## substitutional N on the O site in amorphous In-Ga-O (In:Ga = 3:1), replacing O that was bonded to In at 2.13, 2.21, 2.31 and 2.64 Å, Fermi energy at the conduction band edge, with respect to ½N2 and ½O2
HISS results
remark: a learned potential made the glass; not checked against measurements, and a related check on crystals missed; one site in one model
defect formation energy, q = +1: 6.10 eV
defect formation energy, q = -1: 4.24 eV

## Ga-Zn-O in the amorphous phase (Ga:Zn at. ratio 1:5), Zn atom (bonded to 3 O; to 4 O without the defect; 2.63 Å from the defect) at an O vacancy holding one H (charge +1; as H on metal; the missing O was bonded to 1 Ga and 2 Zn; nearest metals Ga at 1.9 Å, Zn at 2.0 Å, Zn at 2.6 Å, Zn at 2.8 Å and Zn at 2.9 Å)
r²SCAN results
remark: such values missed their lab check; a learned potential made the glass; includes a lasting rearrangement of the glass
⁶⁷Zn C_Q: 51.8 MHz
η_Q: 0.64

## aq. reaction producing CH3COOH + GeH(SiH3)2(OSiH3) from CH3C(O)OOH + GeH(SiH3)3, solutes in molecular (undissociated) form, 1 M in pure water, implicit solvation only
PBE0-D3(BJ)/SMD//B3LYP-D4 results
remark: checked against only a few measurements
Gibbs free energy of reaction at 25 °C: -390.5 kJ mol⁻¹

## cubic BAs (F-43m), Co on B's site, charge -1, 3 unpaired electrons, no free-carrier scattering, 1e20 defects/cm³
r2SCAN + T-matrix and Boltzmann transport results
remark: this method missed its lab check on dopants that give free carriers; leaves out scattering by the defect's spin or reorientation
average phonon-defect scattering rate at 1.5 THz: 0.32 ns⁻¹
average phonon-defect scattering rate at 2 THz: 1.2 ns⁻¹
average phonon-defect scattering rate at 3 THz: 15 ns⁻¹
average phonon-defect scattering rate at 4 THz: 150 ns⁻¹
average phonon-defect scattering rate at 6 THz: 62 ns⁻¹
average phonon-defect scattering rate at 8 THz: 35 ns⁻¹

## Si-O bond breaking by aqueous F⁻/NH4⁺ etchant in the Si(CH3)3-OSiH3 cluster model of low-k carbon-doped oxide, 3 extra explicit H2O, [preassociated etchant] = 1 M, associative mechanism
PBE0-D3(BJ)/SMD//B3LYP-D4 results
remark: this method missed its lab check
free energy of activation ΔG_act (25 °C, max. rise from reactants or any prior minimum): 87.3 kJ mol⁻¹
common logarithm of the transition-state theory (TST) rate per bond per second with 1 molar pre-associated etchant at 25 °C: -2.5

## reaction Cu(acac)* + O* → Cu(CH3C(O)CHC(CH2)O)* + OH* on Cu(111), acac: acetylacetonate
harmonic transition-state theory on rev-vdW-DF2 results
remark: this method missed its lab check on barriers
log10(k_f/s⁻¹) at 200 °C, per site at unit coverages: 6.4
log10(k_f/s⁻¹) at 300 °C, per site at unit coverages: 7.3
log10(k_f/s⁻¹) at 400 °C, per site at unit coverages: 7.9
base-10 logarithm of the per-site reverse rate constant in s⁻¹ at 300 °C and unit coverages: 8.0

## the gas-phase reaction Cu(NEtMe) → Cu(NHMe) + C2H4
ωB97M-V//PBE0-D3(BJ) in PySCF results
remark: not checked against measurements; the program warned about an electronic state
single-step enthalpy barrier at 298 K: 230.6 kJ mol⁻¹

## β-Si3N4 (P63/m), P on Si's site, net spin 1 μB at charge 0 and 0 μB at charge -1, in a metastable form at charge 0
HISS results
remark: one charge is never the lowest (negative U); it has rearranged away from the named sites; such values missed their lab check
relaxation energy in charge state 0, from the equilibrium geometry of charge state -1: 2.42 eV
relaxation energy in charge state -1, from the equilibrium geometry of charge state 0: 2.80 eV

## amorphous InGaZnO4, O atom (bonded to 2 Ga and 1 Zn; 3.30 Å from the defect) at interstitial H (charge -1; as H on metal; nearest metals Zn at 1.6 Å, In at 2.1 Å, Zn at 2.8 Å, In at 3.0 Å and Ga at 3.3 Å)
LAK on r2SCAN geometries results
remark: such values missed their lab check; a learned potential made the glass; usually not the lowest form at this charge; the sign means little, as η is near 1
C_Q(¹⁷O): -4.75 MHz

## a-SiO2 slab with 4.1 surface OH per nm², inhibitor layer of (dimethylamino)dimethyl(3,3,3-trifluoropropyl)silane (bound by SiMe2(C2H4CF3)(NMe2) + H* → SiC5H10F3* + C2H7N), A = 1.45 nm² per cell
ωB97M-V//r2SCAN+rVV10 results
remark: r2SCAN+rVV10 missed its lab check on layers' densities and losses; one patch of a glass that a learned potential made; the slab has a lower form
saturation density of molecules, until sites are exhausted or further molecules bind over 0.5 eV more weakly than the first: 2.1 molecules per nm²

## amorphous-phase Nb2O5, reaction Nb-O + H2O → Nb-OH + H-O of one molecule with one Nb-O bond, one typical bond, r = 2.05 Å, θ(Nb–O–Nb) = 110°, nearest neighbors of attacked Nb: 7 O, of leaving O: 2 Nb
r2SCAN+rVV10 results
remark: this method missed its lab check on reaction energies; a learned potential made the glass; other bonds change too; the search is unsure in glasses with a metal; the attacked bond doesn't fully break
net reaction energy E_rxn (reference: molecule in vacuum and empty glass matrix, negative values favorable): -0.39 eV

## a-HfO2 slab with 6.7 surface OH per nm², reaction O-H* + MoCl5 → O-MoCl4* + HCl, A = 1.19 nm² per cell
HSE06-D3(BJ)//r2SCAN+rVV10 results
remark: r2SCAN+rVV10 missed its lab check on barriers; includes a rearrangement of the surface; one patch of a glass that a learned potential made; the saddle may be that of another motion
energy barrier with respect to the adsorbed state: 0.74 eV